Formula; Symmetry; System; Functional; Remark; Result
Pb₂ZrTiO₆ (lead zirconate titanate 50/50); #160; Ni interstitial; HSE; "a lower state may be missing; less sure for a partly filled d or f shell; the host's gap is unsure; this method missed its lab check"; "transition level ε(+/0) measured from the VBM 3.85 eV; transition level ε(+/0) measured down from the CBM 0.08 eV"
amorphous indium gallium zinc oxide with an atomic ratio of In:Ga:Zn = 3:1:2; -; "O atom (bonded to 3 In and 1 Zn; 3.48 Å from the defect) at interstitial H (charge -1; as a hydroxyl; nearest metals Ga at 2.3 Å, In at 2.7 Å, In at 2.7 Å, Zn at 3.1 Å and In at 3.2 Å)"; HSE06 on r²SCAN geometries; "such values missed their lab check; a learned potential made the glass; metals trap two of the electrons, and in HSE06 such forms are almost never as stable as charge +1; includes a lasting rearrangement of the glass; the sign means little, as η is near 1"; ¹⁷O quadrupole coupling constant (C_Q) 2.10 MHz
freestanding 6-cation-layer (2̄01) slab cleaved from bulk C2/m β-Ga₂O₃; -; hkl for a 12.2 × 3.0 × 5.8 Å cell, 2×1 in-plane cell, +4 HF per face per 45 Å²; LDA on r²SCAN+rVV10 geometries; not checked against measurements; "surface energy per unit area (mean of both faces, relative to the crystal and free HF at 0 K) -1.13 J m⁻²; energy relative to the bulk β (C2/m) phase and free HF at 0 K -263.9 meV per cation; reaction energy per HF taken up by the bare film (negative if exothermic) -1.544 eV"
gaseous In(allyl)Me⁺; -; cation of: (allyl)(methyl)indium; ωB97M-V//ωB97X-D3(BJ); -; spin multiplicity of the ground state 1
gas-phase reaction CH3CHCHC(CH3)O → CH3CHCHCO + CH3; -; -; RPBE//PBE0-D3(BJ); -; molar reaction enthalpy at 298 K 301.6 kJ mol⁻¹
amorphous InGaZnO4 (cooled at 270 K/ps); -; "O atom (bonded to 2 Ga and 1 Zn; 3.58 Å from the defect) at an O vacancy (charge +2; the missing O was bonded to 3 In and 1 Ga; nearest metals In at 2.0 Å, In at 2.2 Å, Ga at 2.8 Å, In at 2.8 Å and In at 3.5 Å)"; r²SCAN; "such values missed their lab check; a learned potential made the glass; the structure isn't a minimum in HSE06; includes a lasting rearrangement of the glass"; "¹⁷O quadrupole coupling constant (C_Q) 4.40 MHz; asymmetry parameter of the nuclear quadrupole interaction 0.63"
S substituting for Al at the (211) twin boundary in θ-CuAl2; -; GB solute coverage = 2.71 atoms nm⁻²; r²SCAN; may include another fault beside the boundary; "shortest sulfur-copper distance 2.35 Å; shortest sulfur-aluminum distance 2.36 Å; Bader charge q_B of the S impurity -1.63 e; solute-induced expansion normal to the boundary (relative to the clean boundary) 0.08 Å"
the reaction Rh(Me-amd)* + O* → Rh(CH3NC(CH3)NCH2)* + OH* on Rh(111); -; Me-amd: N,N'-dimethylacetamidinate; rev-vdW-DF2; this method missed its lab check; E_TS − E_IS, with the reactants adsorbed separately as the initial state 1.03 eV
beta-trisilicon tetranitride; -; substitutional As impurity at the N site, 3-fold Si-coordinated N site, mean distance 1.74 Å, total magnetic moment 1 μB for q = +1 and 0 μB for q = 0, metastable configuration for q = +1; DD-r²SCAN + one-dimensional multiphonon theory with HSE06 coupling; "one charge is never the lowest (negative U); from an extrapolated curve; such values missed their lab check badly, and real capture can be far faster"; direct multiphonon hole capture cross-section at 300 K, charge state 0 1.7e-16 cm²
Pd + Ta system (two neutral atoms in free space); -; lowest-lying state found, unrestricted orbitals; scalar-relativistic Hartree-Fock; unlike r2SCAN's; "number of unpaired electrons (n_α − n_β) at r = 0.8 Å 5; number of unpaired electrons (n_α − n_β) at r = 1.1 Å 5; number of unpaired electrons (n_α − n_β) at r = 1.2 Å 1; number of unpaired electrons (n_α − n_β) at r = 1.8 Å 1"
bare 4H-SiC(11-20); -; recoil ejection of C from the surface, kick along the outward normal to the C atom, which has 3 C-Si bonds to the surface and is outermost, 1.07 nm² cell at 0 K; r²SCAN; not checked against measurements; single-point removal energy of neutral C with no geometry optimization 9.20 eV
F on O's site in amorphous In-Zn oxide (In:Zn = 1:2); -; at an O site originally bonded to Zn at 1.88 Å, Zn at 1.92 Å, Zn at 1.94 Å, Zn at 2.12 Å; HSE06 (relaxed in HSE06); "a learned potential made the glass; not checked against measurements; one site in one model"; transition level ε(+/-) measured down from the CBM -1.24 eV
the gas-phase dissociative ionization e⁻ + InMe2(OiPr) → InMe2⁺ + OiPr + 2 e⁻; -; -; ωB97M-V//ωB97X-D3(BJ); not checked against measurements; minimum energy thermochemically required for the reaction at 0 K 9.27 eV
Sc + Sr system (two neutral atoms in free space); -; lowest state found, referenced to the free atoms; scalar-relativistic ωB97M-V; not checked against measurements; "interatomic potential energy U(r) at r = 2 Å 4.298 eV; interatomic potential energy U(r) at r = 2.2 Å 2.701 eV; interatomic potential energy U(r) at r = 2.4 Å 1.710 eV; interatomic potential energy U(r) at r = 2.6 Å 1.093 eV; interatomic potential energy U(r) at r = 2.8 Å 0.724 eV; interatomic potential energy U(r) at r = 3 Å 0.546 eV"
Nb (columbium); #229; freestanding 1.88-nm-thick (110)-oriented thin film, 8-layer slab at 300 K, current in the [001] direction; PBEsol + non-self-consistent spin-orbit coupling on rescaled r²SCAN geometries; not checked against measurements; "conductance per unit width in the ballistic limit 40.4 G₀/nm; specific ballistic conductance G_b/A 1.68 ×10¹⁵ S/m²; per-area ballistic conductance ratio (G/A)/(G/A)_bulk 0.853; conductivity normalised by its bulk value at the same constant τ 0.779"
chlorine-terminated germanium (111) with one Ge-Cl bond per top-layer atom; -; etch step (*Ge)3GeCl + NH3(g) → (*Ge)3Ge(NH2) + HCl(g) (NH3 replacing Cl), 1.25 nm² supercell; r²SCAN+rVV10; "not checked against measurements; other bonds change too"; "reaction energy from separated reactants to separated products 0.60 eV; adsorbed product complex energy with respect to the isolated reactants 0.31 eV; energy required to desorb the volatile reaction product 0.29 eV"
wurtzite AlN co-doped with Ca (8.33% of cation sites) and Ti (8.33% of cation sites); -; (0001) layer biaxially strained by +2%, one quasi-random Al₄₀Ca₄Ti₄N₄₈ structure, one polar domain; r²SCAN+rVV10; not checked against measurements; "stiffness tensor element c11 312 GPa; stiffness tensor element c12 119 GPa; stiffness tensor element c13 114 GPa; stiffness tensor element c33 248 GPa; stiffness tensor element c44 112 GPa"
gas-phase reaction HfCp2Cl2 + Si(OH)(NH2)3 → Hf(OSi(NH2)3)Cp2Cl + HCl; -; "second reactant: a molecular model of a silanol on nitride; surface modeled: silicon nitride"; r²SCAN-D4//ωB97X-D3(BJ); not checked against measurements; ΔH of reaction at 298 K 7.5 kJ mol⁻¹
N + Sr system (two neutral atoms in free space); -; lowest-lying electronic state obtained; scalar-relativistic r²SCAN; -; "ΔE from the lowest to the next-lowest electronic configuration found at R = 0.25 Å 0.10 eV; ΔE from the lowest to the next-lowest electronic configuration found at R = 0.3 Å 0.59 eV; ΔE from the lowest to the next-lowest electronic configuration found at R = 0.35 Å 0.42 eV; ΔE from the lowest to the next-lowest electronic configuration found at R = 0.4 Å 0.64 eV; ΔE from the lowest to the next-lowest electronic configuration found at R = 1.8 Å 0.82 eV; ΔE from the lowest to the next-lowest electronic configuration found at R = 2 Å 0.12 eV"
diffusion of the pair of substitutional Al and a vacancy on Ti sites along the Σ13 (510)[001] symmetric tilt grain boundary in rock-salt TiN; -; -; GGA-PBEsol; not checked against measurements; "ΔE_m ([001]) 3.53 eV; ΔE_m ([15̄0]) 3.81 eV; excess migration barrier over bulk for the easiest direction -0.41 eV; migration barrier in the easiest direction minus the bulk's, plus the segregation energy -0.92 eV"
zero-bias junction of w-AlN(0001) with Hf-terminated HfN(111) on both sides; -; single-domain slab with 8 cation planes, rock-salt-structured HfN strained to match it, abrupt contacts, planes indexed in the direction of the polarization; r²SCAN+rVV10; not checked against measurements; "DOS(E_F) of cation plane 7 0.0055 per eV per cation; DOS(E_F) of cation plane 8 0.020 per eV per cation"
V_O in a-In-Ga-O (In:Ga = 1:1); -; simulation cell of 180 atoms, sample ID 8; HISS + transition-state theory with r²SCAN prefactors; "a learned potential made the glass; not checked against measurements"; "E_a(D) of the defect (q = +2, 100–400 °C) 1.80 eV; lg(D_0 / cm² s⁻¹), charge state +2, Arrhenius fit over 100–400 °C -1.8"
BN (boron nitride); #216; vacant B site, charge -1, spin 1, about Cs symmetry, nucleus: N with 4 B at 1.56 to 1.58 Å, 2.44 Å from the atom with the most spin, mean of 2 alike; HSE; -; "a_iso(¹⁴N) 3.47 MHz; ¹⁴N anisotropic hyperfine constant b (A∥ = a + 2b) 1.19 MHz; quadrupolar coupling constant C_Q for nitrogen-14 0.12 MHz; nuclear quadrupole coupling asymmetry η 0.11; local spin population from Voronoi analysis 0.036 electrons; s-projected spin magnetization within the atom's PAW sphere 0.003 electrons"
otherwise clean GaAs(001)-c(4×4)α; -; reaction H* → H(g) (desorption of a radical) at a surface Ga atom, a neighbouring As bears nothing, the dimer is the middle one of its block, 1.28 nm² cell; rev-vdW-DF2//r²SCAN+rVV10; not checked against measurements; energy change on desorption 2.25 eV